Formula; Theory; Remark; Result
Cl on O's site in amorphous In-Ga-Zn oxide (In:Ga:Zn = 5:1:3); r2SCAN; "a learned potential made the glass; not checked against measurements; a lower hop is often missed; one hop doesn't show how mobile it is"; SD of the lowest hop barrier over sites, Cl hopping at charge +1 0.63 eV
interstitial Cl in amorphous Ga-Zn oxide (Ga:Zn = 1:1); HISS; "a learned potential made the glass; not checked against measurements; a lower hop is often missed; one hop doesn't show how mobile it is"; SD of the lowest hop barrier over sites, Cl hopping at charge -1 0.69 eV
O-site F dopant in low-density a-InGaZnO4 (4.75 g/cc); HSE06 (relaxed in HSE06); "a learned potential made the glass; not checked against measurements; a lower hop is often missed; one hop doesn't show how mobile it is"; SD of the lowest hop barrier over sites, F hopping at charge +1 0.46 eV
H_O (one H on an O site) in amorphous Al-Sn-Zn oxide with Al:Sn:Zn = 1:2:4; DD-PBE0; "a learned potential made the glass; not checked against measurements"; "std. dev. over sites of the lowest single-hop barrier, H from metal to hydroxyl, charge +1 0.37 eV; standard deviation over sites of the lowest single-hop migration barrier for H moving between metal atoms, charge state +1 0.68 eV"
V_O in a-Ga-Sn-O (Ga:Sn = 1:1); DD-PBE0; "a learned potential made the glass; not checked against measurements"; σ over sites of the lowest single-hop barrier for vacancy migration, charge +2 0.39 eV
Cl dopant at the O site of amorphous In-Ga-O with cation ratio In:Ga = 1:2; HISS; "a learned potential made the glass; not checked against measurements; a lower hop is often missed; one hop doesn't show how mobile it is"; SD of the lowest hop barrier over sites, Cl hopping at charge +1 0.97 eV
interstitial H in amorphous In-Ge oxide (In:Ge = 5:1); HSE06 (relaxed in HSE06); "a learned potential made the glass; not checked against measurements; in r2SCAN it would probably ionise first at some sites"; standard deviation over sites of the lowest single-hop migration barrier for H moving between metal atoms, charge state -1 0.30 eV
an O vacancy holding one H in amorphous Sn-Zn oxide (Sn:Zn = 2:1); HSE06 (relaxed in HSE06); "a learned potential made the glass; not checked against measurements"; standard deviation over sites of the lowest single-hop migration barrier for H moving between metal atoms, charge state +1 0.40 eV
V_O in a-In-Ta-O (In:Ta = 5:1); DD-PBE0; "a learned potential made the glass; not checked against measurements"; σ over sites of the lowest single-hop barrier for vacancy migration, charge +2 0.34 eV
F on O's site in amorphous In-Ga-Zn oxide (In:Ga:Zn = 4:2:3); DD-PBE0; "a learned potential made the glass; not checked against measurements; a lower hop is often missed; one hop doesn't show how mobile it is"; SD of the lowest hop barrier over sites, F hopping at charge +1 0.37 eV
V_O in a-In-Mg-O (In:Mg = 5:1); HSE06 (relaxed in HSE06); "a learned potential made the glass; not checked against measurements"; σ over sites of the lowest single-hop barrier for vacancy migration, charge +2 0.29 eV
Cl_i in a-Ga-Zn-O (Ga:Zn = 2:1); HISS; "a learned potential made the glass; not checked against measurements; a lower hop is often missed; one hop doesn't show how mobile it is"; SD of the lowest hop barrier over sites, Cl hopping at charge -1 0.31 eV
H_i in a-In-W-O (In:W = 5:1); HISS; "a learned potential made the glass; not checked against measurements; in r2SCAN it would probably ionise first at some sites"; "std. dev. over sites of the lowest single-hop barrier, H from metal to hydroxyl, charge -1 0.48 eV; standard deviation over sites of the lowest single-hop migration barrier for H moving between metal atoms, charge state -1 0.25 eV"
one F atom replacing one O atom in amorphous In-Ga-Zn oxide (In:Ga:Zn atomic ratio 1:4:1); HSE06; "a learned potential made the glass; not checked against measurements; a lower hop is often missed; one hop doesn't show how mobile it is"; SD of the lowest hop barrier over sites, F hopping at charge +1 0.61 eV
interstitial hydrogen in amorphous indium magnesium zinc oxide (In:Mg:Zn = 3:1:2); DD-PBE0; "a learned potential made the glass; not checked against measurements"; standard deviation over sites of the lowest single-hop barrier for proton transfer to another O, charge +1 0.23 eV